First-principles data

Q: What does rev-vdW-DF2 give for the reaction Ti(cyclo[CCHCHCHCH])(CH3)2(Cp)* → Ti(CH3)2(Cp)* + cyclo[CCHCHCHCH]* on Si-terminated TiSi(210) (axes b < c < a)?
A: The length of the breaking Ti-C bond in the transition state is 3.17 Å, the absolute value of the transition-state imaginary frequency, frozen slab is 71 1/cm, the net adsorbate charge at the transition state from Bader analysis is -1.32 e and the ΔZPE‡ (forward) is 0.01 eV.

Q: What does rev-vdW-DF2 give for the reaction Ti(CH2)Cl3* → TiCl3* + CH2* on Si/Ti-terminated Ti5Si3(0001) (remark: the program warned about an electronic state)?
A: The length of the breaking Ti-C bond in the transition state is 2.77 Å, the absolute value of the transition-state imaginary frequency, frozen slab is 47 1/cm, the net adsorbate charge at the transition state from Bader analysis is -1.29 e and the ΔZPE‡ (forward) is 0.00 eV.